DFT results

GaGeBr (Cmcm, no. 63) by HSE06 → calculated VBM–CBM gap 0.90 eV
TaVC (P3m1, no. 156) by r2SCAN → K<sub>0</sub> 250 GPa
NaLiMgCl<sub>4</sub> (Imma, no. 74), (101)-oriented surface by r2SCAN → IP 6.75 eV
InGaO<sub>3</sub> II by r²SCAN+rVV10, averaged at 300 K → mean hole effective mass m<sub>h</sub>* 2.60 m0
BaAsF (P2<sub>1</sub>/m, no. 11) by r²SCAN+rVV10 → heat of formation -2.53 eV atom⁻¹
Ag2MgGeS4 (Pc) by r2SCAN → K<sub>0</sub> 59 GPa
Cu<sub>2</sub>MgGeTe<sub>3</sub>S (Cm, no. 8) by HSE06 → calculated VBM–CBM gap 1.04 eV
Y<sub>4</sub>SbTe<sub>3</sub> (Pm-3m, no. 221) by r2SCAN → heat of formation -1.52 eV atom⁻¹
Au4Cd10As (R-3m) by r2SCAN → volumetric mass density 9.51 g cm⁻³, E<sub>compound</sub> − E<sub>competing</sub> phases 15 meV/atom, energy of cohesion 1.99 eV atom⁻¹, DOS(E<sub>F</sub>) 0.34 per eV per atom
CuCo<sub>4</sub>GaSe<sub>8</sub> (F-43m, no. 216), temperature: 300 by Boltzmann equation in PET-MAD, on a structure that the potential relaxed and DFT didn't → wave-like tunneling fraction of κ<sub>L</sub> at 300 K from the Boltzmann transport equation with a machine learning potential 2.10 %, proportion of heat-carrying phonon scattering due to 4-phonon interactions at 300 K (Peierls-Boltzmann equation, machine-learning force field) 4.4 %, mean free path above which phonons carry half of the heat at 300 K (Boltzmann transport, machine-learned potential) 82.0 nm, BTE-calculated a-axis lattice thermal conductivity κ<sub>L</sub> at T = 300 K using a machine learning potential (MLP) 11.60 W/(m K), κ<sub>ph</sub>,b (300 K, MLIP + BTE) 11.60 W/(m K), MLIP-based BTE lattice thermal conductivity along c at 300 K 11.60 W/(m K)
A-site-ordered perovskite PrCu3Mn4O12 by r2SCAN → atomic volume 9.7 Å^3/atom
BaInAlTe<sub>4</sub> (P4/nbm, no. 125) by r2SCAN → maximum directional lattice thermal conductivity at 300 K from the Boltzmann transport equation with r2SCAN 2.17 W/(m K)
YCuW2O8 (P2/c, monoclinic) by HSE06 → electronic dielectric constant 4.57, frequency of the softest optical mode at the Brillouin-zone center 43 cm-1, highest optical phonon frequency for q → 0 including the nonanalytic term 934 cm-1
MgCdGe<sub>2</sub>P<sub>4</sub> (I-4, no. 82) by r²SCAN's bands fitted to HSE06's (with spin-orbit coupling) → band gap used in the calculation (HSE06 with spin-orbit coupling) 2.13 eV
Ge<sub>2</sub>Sb<sub>2</sub>S<sub>5</sub> (P-3m1, no. 164) by r²SCAN+rVV10 → volumetric mass density 4.44 g cm⁻³, E<sub>compound</sub> − E<sub>competing</sub> phases 141 meV/atom, energy of cohesion 3.42 eV atom⁻¹, DOS(E<sub>F</sub>) 0.12 per eV per atom
FeCo<sub>6</sub> (R-3, no. 148) by r2SCAN → max. atomic moment 2.88 Bohr magnetons, saturation magnetisation μ_0M_s 2.07 T, spin polarization ratio at the Fermi energy (absolute value) 65 %, ferromagnetic stabilization energy relative to the lowest competing magnetic order 177 meV per magnetic atom